At the r2SCAN ΔSCF level, an O atom (neighbours Ga at 1.83 Å (which has 4 O), Zn at 2.00 Å (4 O), Zn at 2.04 Å (4 O), In at 2.22 Å (5 O)) in amorphous oxide with a metal composition of In:Ga:Zn = 2:1:1 (non-defective cell, melt-quench realization 7) (remark: not checked against measurements; a learned potential made the glass) shows a core-level O 1s binding-energy shift (relative to its element's mean in the defect-free film) of 0.23 eV.